Simulation summary

Compound  Symmetry  Method  Result
InAu3Ca2  Fmmm  r2SCAN meta-GGA  closest Au–In contact distance 2.72 Å; closest Ca–Au contact distance 3.23 Å
BaH2TeO2F4  Pmn2_1  r2SCAN meta-GGA  closest H–O contact distance 0.98 Å; closest Te–F contact distance 1.97 Å; closest Ba–F contact distance 2.58 Å
Al4Ir2Rh  R-3m  r2SCAN meta-GGA  closest Ir–Al contact distance 2.50 Å; closest Rh–Al contact distance 2.62 Å
BiCuRh2  Fm-3m  r2SCAN meta-GGA  closest Rh–Bi contact distance 2.73 Å; closest Rh–Cu contact distance 2.73 Å
HgLuRbS3  Cmcm  r2SCAN+rVV10  closest Hg–S contact distance 2.44 Å; closest Lu–S contact distance 2.73 Å; closest Rb–S contact distance 3.31 Å
GaRa3O5  I4/mcm  r2SCAN meta-GGA  closest Ga–O contact distance 1.86 Å; closest Ra–O contact distance 2.70 Å
SnTl3K3Br8  R-3m  r2SCAN+rVV10  closest Sn–Br contact distance 3.00 Å; closest K–Br contact distance 3.24 Å; closest Tl–Br contact distance 3.31 Å
Pt4RhW  Pmmm  r2SCAN meta-GGA  shortest Pt–Pt bond length 2.68 Å; closest W–Pt contact distance 2.74 Å; shortest Rh–Rh bond length 2.77 Å